| crystal | case | method | remark | result |
|---|---|---|---|---|
| amorphous oxide with a metal composition of In:Ga:Zn = 3:1:2 | O atom (bonded to 3 In and 1 Zn at 1.97 to 2.31 Å), sample 1, generated by quenching, no defect introduced | r2SCAN with semicore states | such values missed their lab check; a learned potential made the glass | ¹⁷O quadrupolar coupling constant C_Q 3.21 MHz |
| non-crystalline In-Ga oxide of metal composition In:Ga = 1:5 | O atom (bonded to 1 In and 2 Ga; 2.70 Å from the defect) at an O vacancy (charge +2; the missing O was bonded to 4 Ga; nearest metals Ga at 2.2 Å, Ga at 2.2 Å, Ga at 2.5 Å, Ga at 2.7 Å and Ga at 3.5 Å) | HSE06 on r2SCAN geometries | such values missed their lab check; a learned potential made the glass | ¹⁷O quadrupolar coupling constant C_Q 4.79 MHz |
| amorphous InGaZnO4 | O atom (bonded to 2 In and 2 Zn; 2.75 Å from the defect) at interstitial H (charge +1; as a hydroxyl; nearest metals Zn at 2.5 Å, Zn at 2.5 Å, In at 2.6 Å, In at 2.8 Å and In at 3.1 Å) | HSE06 on r2SCAN geometries | such values missed their lab check; a learned potential made the glass; includes a lasting rearrangement of the glass | ¹⁷O quadrupolar coupling constant C_Q -2.55 MHz |
| non-crystalline In-Ga oxide of metal composition In:Ga = 1:1 | O atom (bonded to 3 Ga at 1.81 to 2.05 Å), sample 1, generated by quenching, no defect introduced | DFT-r2SCAN | such values missed their lab check; a learned potential made the glass | ¹⁷O quadrupolar coupling constant C_Q 4.99 MHz; quadrupolar asymmetry 0.55 |
| amorphous oxide with a metal composition of In:Ga:Zn = 1:4:1 | O atom (bonded to 2 Ga and 1 Zn; 3.05 Å from the defect) at interstitial H (charge -1; as a hydroxyl; nearest metals Ga at 2.4 Å, Ga at 2.5 Å, Ga at 2.9 Å, In at 3.1 Å and Ga at 3.3 Å) | HSE06 on r2SCAN geometries | such values missed their lab check; a learned potential made the glass; metals trap two of the electrons, and in HSE06 such forms are almost never as stable as charge +1 | ¹⁷O quadrupolar coupling constant C_Q 6.14 MHz |
| In$_2$O$_3$ (amorphous) | O atom (bonded to 4 In at 2.13 to 2.31 Å), sample 4, generated by quenching, no defect introduced | r2SCAN with semicore states | such values missed their lab check; a learned potential made the glass | ¹⁷O quadrupolar coupling constant C_Q 1.93 MHz |
| amorphous oxide with a metal composition of In:Ga:Zn = 2:1:1 | O atom (bonded to 2 In and 1 Zn at 1.93 to 2.07 Å), sample 7, generated by quenching, no defect introduced | DFT-r2SCAN | such values missed their lab check; a learned potential made the glass | ¹⁷O quadrupolar coupling constant C_Q 4.45 MHz; quadrupolar asymmetry 0.70 |
| amorphous oxide with a metal composition of In:Ga:Zn = 1:3:2 | O atom (bonded to 1 In, 1 Ga and 1 Zn; 3.34 Å from the defect) at interstitial H (charge +1; as a hydroxyl; nearest metals Ga at 2.3 Å, Zn at 2.4 Å, Ga at 3.3 Å, Zn at 3.3 Å and Zn at 3.4 Å) | LAK on r2SCAN geometries | such values missed their lab check; a learned potential made the glass | ¹⁷O quadrupolar coupling constant C_Q 3.98 MHz |